With r2SCAN+rVV10, we obtain for Cs5BiTaO3 (Cmc21) (no spin) a formation energy per atom of -1.6 eV per atom.
With r2SCAN+U, we obtain for Ba₆Mn₅V₂O₃(PO₄)(P₂O₇)₅ (P1) (remark: the magnetic order is undecided) a saturation magnetization of 0.03 T and an energy gain of the FM state over the most stable alternative spin configuration of -2.1 meV per magnetic atom.
With SCAN, we obtain for wurtzite GaAs a net magnetization of 0.0 μB/atom.
With r2SCAN, we obtain for SrBeGe (P6₃/mmc) a modulus of elasticity in shear of 49 GPa and a Young's modulus E of 114 GPa.
With HSE06 with spin-orbit coupling where it matters, at 300 K, we obtain for SrMgSbCl (R3̄m) a HSE06 hole DOS mass of 0.95 m0.
With r2SCAN, we obtain for the (110) surface of Pd11Se10 (P4/mmm) a CH₄ adsorption energy ΔE_ads in the molecular state from r2SCAN of -0.15 eV.
Calculations on ReAu₂AlSi (P4/nmm) with r2SCAN yield a V/N of 15 Å³ per atom.
With r2SCAN, we obtain for K₂Mg₃Mo₆O₁₆ (P3̄m1) a formation energy per atom of -2.3 eV per atom.
With r2SCAN, we obtain for AlSiCN (P3m1) an incompressibility of 218 GPa.
Experiment gives FeV2O4 (Fd-3m) a saturation moment per atom of 0.279 μB (spinel, 4.2 K). With r2SCAN+U, we obtain for coulsonite (FeV₂O₄) a max. atomic moment of 3.32 Bohr magnetons and a saturation magnetization of 0.00 T.
With RPBE, we obtain for La₄SnSb₂(211) surface (I4̄2d) a ΔE_N (RPBE) of -2.27 eV.
Calculations on Ca₃MgTe₄ (Cmmm) with HSE06 yield a theoretical energy gap of 2.2 eV.
With r2SCAN, we obtain for LiCuMgSnS₄ (Pc) an incompressibility of 53 GPa.
With r2SCAN, we obtain for Lu₂OF₄ (Pmc2₁) an incompressibility of 114 GPa.
With r2SCAN, we obtain for MgAl₃B₃O₁₀ (P1̄) a V/N of 8 Å³ per atom.
Calculations on Ti₄Sn₂O₉ (C2) with r2SCAN yield a modulus of elasticity in shear of 26 GPa and a Young's modulus E of 64 GPa.